Crystal  Symmetry  Case  Theory  Remark  Result
indium monophosphide  -  defect pair of interstitial hydrogen and a beryllium-on-indium substitution (H_i–Be_In), charge 0, C3v symmetry, local vibrational mode: the 7th highest of 7 found about its light atoms, mostly of atoms other than the defect's H and Be, in a phonon gap  r2SCAN  further local modes may be missing  kinetic energy fraction of the mode localized on a P neighbor at 1.42 Å from the defect H 0.70; fraction of the mode's kinetic energy on a nearby In atom (largest contribution among 3 such atoms) 0.08; fraction of the mode's kinetic energy on a nearby In atom (2nd largest contribution among 3 such atoms) 0.07; fractional contribution of a nearby indium atom to the kinetic energy of the mode (3rd highest of 3 such contributions) 0.07; mode kinetic energy fraction on the defect H 0.02
zinc blende Si0.5Ge0.5  -  defect pair of interstitial hydrogen and a gallium-on-silicon substitution (H_i–Ga_Si), an ordered alloy, charge 0, Cs symmetry, local vibrational mode: the 3rd highest of 4 found about its light atoms, mostly of atoms other than the defect's H, in a phonon gap  r2SCAN  -  kinetic energy fraction of the mode localized on a Ga neighbor at 1.69 Å from the defect H 0.50; squared amplitude of the normalized mass-weighted eigenvector on a nearby Ge atom (larger value of 2 such atoms) 0.18; mode kinetic energy fraction on the smaller contributor of 2 nearby Ge atoms 0.18; mode kinetic energy fraction on the defect H 0.04
elemental silicon  -  defect pair of interstitial fluorine and carbon at a substitutional site (F_i–C_Si), charge +1, C1 but nearly Cs symmetry, local vibrational mode: the 4th highest of 4  r2SCAN  -  mode kinetic energy fraction on the defect C 0.74; fraction of the mode's kinetic energy on a Si atom 2.04 Å from the defect's C atom (larger fraction of 2 such atoms) 0.06; lesser of the fractional contributions to the mode kinetic energy from the 2 Si neighbours 2.04 Å away from the C of the defect 0.06; kinetic energy fraction of the mode localized on a Si neighbor at 1.73 Å from the defect F 0.05; kinetic energy fraction of the mode localized on a Si neighbor at 2.00 Å from the defect C 0.03; vibration angle of the defect's C atom from a ⟨110⟩ direction 1 deg
gallium mononitride  -  defect pair of interstitial hydrogen and an aluminum-on-gallium substitution (H_i–Al_Ga), charge +1, Cs symmetry, local vibrational mode: the 4th highest of 6, mostly of atoms other than the defect's H and Al, in a phonon gap  r2SCAN  -  fraction of the mode's kinetic energy on one N atom 1.01 Å from the defect H atom 0.38; fraction of the mode's kinetic energy on a nearby N atom 0.29; mode kinetic energy fraction on the defect H 0.07
β-gallium sesquioxide  C2/m  defect pair of interstitial hydrogen and a hafnium-on-gallium substitution (H_i–Hf_Ga), charge 0, at a 6-fold site of Ga, Cs symmetry, local vibrational mode: the 3rd highest of 3  r2SCAN  -  mode kinetic energy fraction on the defect H 0.95
anatase titanium(IV) oxide  -  nitrogen-on-oxygen substitution (N_O), charge -1, C2v symmetry, local vibrational mode: the only one  r2SCAN  may lie within the host's longitudinal optical band  mode kinetic energy fraction on the defect N 0.65; angle between the c axis and the displacement of the defect N atom 90 deg
zircon-type hafnium(IV) silicate  -  defect pair of interstitial hydrogen and a phosphorus-on-silicon substitution (H_i–P_Si), charge 0, Cs symmetry, local vibrational mode: the 4th highest of 6, mostly of atoms other than the defect's H and P, in a phonon gap  r2SCAN  -  fraction of the mode's kinetic energy on one O atom 1.63 Å from the defect P atom 0.34; fraction of the mode's kinetic energy on one O atom 1.67 Å from the defect P atom 0.14; squared amplitude of the normalized mass-weighted eigenvector on a nearby O atom (larger value of 2 such atoms) 0.12; mode kinetic energy fraction on the defect P 0.08; mode kinetic energy fraction on the smaller contributor of 2 nearby O atoms 0.08; fraction of the mode's kinetic energy on a nearby Si atom 0.06
magnesium monoxide  -  carbon-on-oxygen substitution (C_O), charge -2, Oh symmetry, local vibrational mode: the only one, 3-fold degenerate  r2SCAN  -  mode kinetic energy fraction on the defect C 0.79; largest single-atom fractional contribution to the mode kinetic energy among the 6 Mg neighbors 2.06 Å away from the C of the defect 0.02; 2nd highest kinetic energy distribution (KED) fraction among the 6 magnesium atoms 2.06 Å from the defect's carbon 0.02; 3rd highest kinetic energy distribution (KED) fraction among the 6 magnesium atoms 2.06 Å from the defect's carbon 0.02; fraction of the mode's kinetic energy on a Mg atom 2.06 Å from the defect's C atom (4th largest fraction among 6 such atoms) 0.02; fraction of the mode's kinetic energy on a Mg atom 2.06 Å from the defect's C atom (5th largest fraction among 6 such atoms) 0.02
beta-trisilicon tetranitride  P6_3/m  defect pair of a carbon-on-silicon substitution and an aluminum-on-silicon substitution (C_Si–Al_Si), charge -1, Cs symmetry, local vibrational mode: the highest of 2, in a phonon gap  r2SCAN  -  mode kinetic energy fraction on the defect C 0.24; fraction of the mode's kinetic energy on one N atom 1.58 Å from the defect C atom 0.15; KE(N)/KE(mode) for N at 1.56 Å from defect C (higher ratio of 2 such atoms) 0.12; fraction of the mode's kinetic energy on an N atom 1.56 Å from the defect's C (smaller fraction of 2 such atoms) 0.10; fraction of the mode's kinetic energy on one N atom 1.45 Å from the defect C atom 0.02; angle between the c axis and the displacement of the defect C atom 90 deg
monoclinic HfO2  P21/c  C on O's site, charge +3, at a 3-fold site of O, C1 symmetry, local vibrational mode: the 2nd highest of 2, an asymmetric O-C-O stretch  r2SCAN  -  mode kinetic energy fraction on the defect C 0.64; fraction of the mode's kinetic energy on one O atom 1.41 Å from the defect C atom 0.25; fraction of the mode's kinetic energy on one O atom 1.39 Å from the defect C atom 0.06
2H-moly disulfide  P6_3/mmc  nitrogen-on-sulfur substitution (N_S), 2H polytype, at the measured lattice, charge 0, C3v symmetry, local vibrational mode: the 3rd highest of 3, mostly of atoms other than the defect's N, in a phonon gap  r2SCAN  -  fraction of the mode's kinetic energy on a Mo atom 2.00 Å from the defect's N atom (larger fraction of 2 such atoms) 0.20; lesser of the fractional contributions to the mode kinetic energy from the 2 Mo neighbours 2.00 Å away from the N of the defect 0.20; kinetic energy fraction of the mode localized on a Mo neighbor at 2.01 Å from the defect N 0.18
α-quartz silicon(IV) oxide  P3_221  defect pair of a phosphorus-on-silicon substitution and a fluorine-on-oxygen substitution (P_Si–F_O), charge 0, C1 symmetry, local vibrational mode: the highest of 3, mostly of atoms other than the defect's P and F, in a phonon gap  r2SCAN  -  kinetic energy fraction of the mode localized on a Si neighbor at 1.57 Å from the defect F 0.05; mode kinetic energy fraction on the defect P 0.04
ordered Hf0.5Zr0.5O2  Pc  interstitial hydrogen (H_i), polar orthorhombic phase, Hf and Zr in alternate (001) planes, charge -1, C1 symmetry, local vibrational mode: the 2nd highest of 3  r2SCAN  -  mode kinetic energy fraction on the defect H 0.96
4H-carborundum  -  defect pair of interstitial oxygen and a carbon antisite on the silicon site (O_i–C_Si), 4H polytype, charge 0, C1 symmetry, local vibrational mode: the 5th highest of 6, in a phonon gap  r2SCAN  -  fraction of the mode's kinetic energy on one C atom 1.69 Å from the defect C atom 0.20; fraction of the mode's kinetic energy on one C atom 1.70 Å from the defect C atom 0.16; mode kinetic energy fraction on the defect C 0.16; fraction of the mode's kinetic energy on one C atom 1.64 Å from the defect C atom 0.06; kinetic energy fraction of the mode localized on a Si neighbor at 1.61 Å from the defect O 0.04; mode kinetic energy fraction on the defect O 0.03
wurtzite ZnO  P63mc  Na on Zn's site next to interstitial H, charge 0, Cs symmetry, local vibrational mode: the 3rd highest of 4, a bend or wag of H across its bond to O  r2SCAN  -  mode kinetic energy fraction on the defect H 0.94; angle between the c axis and the displacement of the defect H atom 89 deg
zinc-blende GaAs  F-43m  N on As's site next to interstitial H, charge +1, C3v symmetry, local vibrational mode: the 3rd highest of 4, 2-fold degenerate  r2SCAN  -  mode kinetic energy fraction on the defect N 0.85; mode kinetic energy fraction on the defect H 0.07; fraction of the mode's kinetic energy on a Ga atom 2.07 Å from the defect's N atom (larger fraction of 2 such atoms) 0.02; lesser of the fractional contributions to the mode kinetic energy from the 2 Ga neighbours 2.07 Å away from the N of the defect 0.02; kinetic energy fraction of the mode localized on a Ga neighbor at 2.08 Å from the defect N 0.02
monoclinic zirconium(IV) oxide  -  defect pair of a carbon-on-oxygen substitution and an aluminum-on-zirconium substitution (C_O–Al_Zr), charge +3, at a 3-fold site of O, C1 symmetry, local vibrational mode: the 2nd highest of 3, mainly a stretch of O-C  r2SCAN  -  mode kinetic energy fraction on the defect C 0.67; fraction of the mode's kinetic energy on one O atom 1.31 Å from the defect C atom 0.30
zinc-blende GaP  F-43m  P on Ga's site, charge +2, Td symmetry, local vibrational mode: the only one found about its light atoms, 3-fold degenerate  r2SCAN  further local modes may be missing; may lie within the host's longitudinal optical band  mode kinetic energy fraction on the defect P 0.49; weight in the mode's kinetic energy distribution (KED) of a single P at 2.25 Å from the defect P, highest of 4 such atoms 0.09; fraction of the mode's kinetic energy on one P atom 2.25 Å from the defect P (2nd largest among 4 such atoms) 0.09; fraction of the mode's kinetic energy on one P atom 2.25 Å from the defect P (3rd largest among 4 such atoms) 0.09; fraction of the mode's kinetic energy on one P atom 2.25 Å from the defect P (4th largest among 4 such atoms) 0.09
indium gallium zinc oxide  P2/m  defect pair of a silicon-on-gallium substitution and a nitrogen-on-oxygen substitution (Si_Ga–N_O), Ga and Zn ordered in rows, charge +1, C1 symmetry, local vibrational mode: the 2nd highest of 4, shared by the defect's N and Si  r2SCAN  -  mode kinetic energy fraction on the defect Si 0.40; mode kinetic energy fraction on the defect N 0.28; fraction of the mode's kinetic energy on one O atom 1.67 Å from the defect Si atom 0.27
sinoite (disilicon dinitride oxide)  -  defect pair of a nitrogen antisite on the oxygen site and a nitrogen antisite on the oxygen site (N_O–N_O), charge +2, C1 but nearly Cs symmetry, local vibrational mode: the highest of 2, mainly a stretch of N-N  r2SCAN  -  kinetic energy distribution (KED) fraction for one of the two N atoms in the defect 0.49; modal KE fraction on the other defect N 0.49
germanium  -  defect pair of interstitial oxygen and interstitial hydrogen (O_i–H_i), at the measured lattice, charge +1, C2 symmetry, local vibrational mode: the 5th highest of 5  r2SCAN  -  lesser of the fractional contributions to the mode kinetic energy from the 2 Ge neighbours 1.90 Å away from the O of the defect 0.03; vibration angle of the defect's H atom from a ⟨111⟩ direction 16 deg
sapphire (aluminum(III) oxide)  -  defect pair of a magnesium-on-aluminum substitution and a carbon-on-aluminum substitution (Mg_Al–C_Al), charge 0, C1 symmetry, local vibrational mode: the highest of 3, mainly a stretch of O-C  r2SCAN  -  mode kinetic energy fraction on the defect C 0.74; fraction of the mode's kinetic energy on one O atom 1.27 Å from the defect C atom 0.19; fraction of the mode's kinetic energy on one O atom 1.30 Å from the defect C atom 0.04; angle between the c axis and the displacement of the defect C atom 88 deg
cubic diamond (carbon)  -  interstitial hydrogen (H_i), charge +1, C1 but nearly C2 symmetry, local vibrational mode: the highest of 2, an asymmetric C-H-C stretch  r2SCAN  -  mode kinetic energy fraction on the defect H 0.97; vibration angle of the defect's H atom from a ⟨111⟩ direction 1 deg